{"compound": "SnPtTa6", "space_group": "Pm-3", "method": "DFT-PBEsol", "DOS within ~0.4 eV of EF [states/eV per atom]": 1.099}
{"compound": "GeSe (germanium(II) selenide)", "system": "Al-for-Ge substitution (Al_Ge) in a sheet, 11.1% Al", "method": "r2SCAN+rVV10", "remark": "doubtful", "work function Φ [eV]": 3.51}
{"compound": "NiPt4 (110) surface", "space_group": "I4/m", "system": "12.9 Å film", "method": "BEEF-vdW", "remark": "doubtful", "work function Φ [eV]": 5.54}
{"compound": "Cr2MoVN4", "space_group": "P-6m2", "system": "(11-20) surface, 4.1 Å film", "method": "DFT-r2SCAN", "work function Φ [eV]": 4.14}
{"compound": "In4CuPd", "space_group": "P4/mmm", "method": "DFT-HSE06", "calculated bandgap [eV]": 0.00}
{"compound": "SnGeSb4Te8", "system": "As-for-Te substitution (As_Te) (site 1 of 4) in a sheet, 1 in 16", "method": "DFT-r2SCAN", "a [Å]": 4.261, "unit cell dimension b [Å]": 7.508, "vertical distance between the top and bottom atoms [Å]": 10.90, "⟨dNN⟩ (dopant site, 6-fold coordination) [Å]": 2.946, "change in the in-plane area per atom [%]": -0.605}
{"compound": "Sr2RhAuN", "space_group": "P4/mmm", "system": "C substituting for N, 1 in 6", "method": "r2SCAN+SOC", "DOS within ~0.4 eV of EF [states/eV per atom]": 0.369}
{"compound": "CrV", "space_group": "Imma", "method": "DFT (LDA)", "DOS within ~0.2 eV of EF [states/eV per atom]": 0.778, "average band velocity magnitude at EF [10⁵ m/s]": 4.200}
{"compound": "Al2AuCo2IrMn2", "space_group": "P-4m2", "method": "TASK", "DOS within ~0.4 eV of EF [states/eV per atom]": 0.335, "spin polarization near the Fermi level [%]": 4.56, "highest spin magnetic moment among all atomic sites [μ_B]": 3.849}
{"compound": "CuPt3 (110) surface", "space_group": "P4/mmm", "system": "5.8 Å film", "method": "vdW-DF2", "DOS within ~0.2 eV of EF [states/eV per atom]": 1.357}
{"compound": "AlCdCl4", "space_group": "P-1", "system": "isolated sheet, 1 layer", "method": "rev-vdW-DF2", "cleavage energy [J/m^2]": 0.17}
{"compound": "RhNi3", "space_group": "Pmmn", "system": "(001) surface, 8.8 Å film", "method": "DFT-PBEsol", "work function Φ [eV]": 5.09}
{"compound": "TiCrCo2", "space_group": "P4/mmm", "system": "neutral Cr vacancy, 32-atom cell", "method": "DFT-r2SCAN", "remark": "doubtful", "mean radial displacement of the defect's first coordination shell (positive outward) [Å]": 0.039, "largest atomic shift in the host crystal [Å]": 0.083}
{"compound": "Hg4S3Se", "space_group": "Pmn21", "method": "DFT-PBEsol", "volume [Å^3/atom]": 26.4}
{"compound": "KCNS (010) surface", "space_group": "Pbcm", "system": "13.1 Å film", "method": "DFT-PBEsol", "ionization potential [eV]": 5.97}
{"compound": "BiCu2Pd9", "space_group": "P4/mmm", "system": "neutral Bi on the Cu site (Bi_Cu), 24-atom cell", "method": "rev-vdW-DF2", "DOS within ~0.4 eV of EF [states/eV per atom]": 0.797}
{"compound": "Al2PtCo", "space_group": "P21", "method": "LDA (VWN)", "remark": "doubtful: it includes the strain energy of another functional's geometry", "enthalpy of mixing ΔH_mix from the P213 end members PtAl and CoAl [meV atom⁻¹]": 38.46}
{"compound": "Ga2InBNP3", "space_group": "P1", "method": "DFT-r2SCAN", "reciprocal of the direction-averaged inverse hole effective mass [m₀]": 0.350, "G_VRH [GPa]": 66.70, "VRH Young's modulus [GPa]": 166.5, "enthalpy of mixing ΔH_mix from the Cm end members Ga3BNP3 and In3BNP3 [meV atom⁻¹]": 36.63, "Poisson's ratio (Voigt–Reuss–Hill average)": 0.248, "longitudinal sound speed in the polycrystalline material [km/s]": 6.536}
{"compound": "Mg2Cd2S3Te", "space_group": "R3m", "system": "(11-20) surface, 6.3 Å film", "method": "r2SCAN+rVV10", "ionization potential [eV]": 5.91}
{"compound": "Ag6Rh2ScMg7", "space_group": "I4mm", "method": "DFT-r2SCAN", "DOS within ~0.4 eV of EF [states/eV per atom]": 0.315, "enthalpy of mixing ΔH_mix from the P4/mmm end members Sc4RhAg3 and Mg4RhAg3 [meV atom⁻¹]": -28.71}
{"compound": "Al2Y4O (100) surface", "space_group": "I4/mmm", "system": "4.5 Å film", "method": "r2SCAN+rVV10", "DOS within ~0.2 eV of EF [states/eV per atom]": 0.781}
{"compound": "Al2Sc6O (111) surface", "space_group": "Fm-3m", "system": "5.1 Å film", "method": "DFT-r2SCAN", "work function Φ [eV]": 3.99}
{"compound": "MgAg2SiTe3S", "space_group": "Cm", "method": "PET-MAD-S 1.6+D3(BJ) (machine-learned potential)", "G_VRH [GPa]": 14.44, "VRH Young's modulus [GPa]": 39.35, "highest Gamma-point phonon wavenumber of the calculated cell [1/cm]": 450.4, "enthalpy of mixing ΔH_mix from the I-42m end members MgAg2SiTe4 and MgAg2SiS4 [meV atom⁻¹]": 18.27, "Poisson's ratio (Voigt–Reuss–Hill average)": 0.363, "longitudinal sound speed in the polycrystalline material [km/s]": 3.633}
{"compound": "Ga2NiRhLa (100) surface", "space_group": "P4/nmm", "system": "4.3 Å film", "method": "r2SCAN+rVV10", "remark": "doubtful", "DOS within ~0.2 eV of EF [states/eV per atom]": 0.475}
{"compound": "Ag2Pd (001) surface", "space_group": "Pnma", "system": "9.1 Å film", "method": "HISS", "work function Φ [eV]": 4.39}
{"compound": "SnW4S10", "space_group": "Cm", "system": "isolated sheet, 1 layer", "method": "rev-vdW-DF2", "electron affinity (EA) [eV]": 5.61}
{"compound": "Ti3Si2", "space_group": "P4/mbm", "method": "r2SCAN+D3(BJ)-ATM", "DOS within ~0.4 eV of EF [states/eV per atom]": 0.728}
{"compound": "MgSc2Hf", "space_group": "R-3m", "system": "(11-20) surface, 11.1 Å film", "method": "DFT (LDA)", "calculated bandgap [eV]": 0.00}
{"compound": "Au3Sb2", "space_group": "Ibam", "system": "(010) surface, 11.3 Å film", "method": "PET-OMAD-S (machine-learned potential)", "surface energy σ [J/m^2]": 0.42}
{"compound": "CuCo2Ru3 (010) surface", "space_group": "Amm2", "system": "5.2 Å film", "method": "DFT-r2SCAN", "remark": "doubtful", "work function Φ [eV]": 4.44}
{"compound": "Zn18Mg3S9P2Te10", "space_group": "P1", "system": "middle pair", "method": "optPBE-vdW", "remark": "doubtful: it includes the strain energy of another functional's geometry", "E(pair) − E(isolated defects) [eV]": 0.073}
{"compound": "SnPbK2As2 (11-20) surface", "space_group": "P3m1", "system": "10.5 Å film", "method": "r2SCAN+rVV10+SOC", "remark": "doubtful: it includes the strain energy of another functional's geometry", "surface energy σ [J/m^2]": 0.55}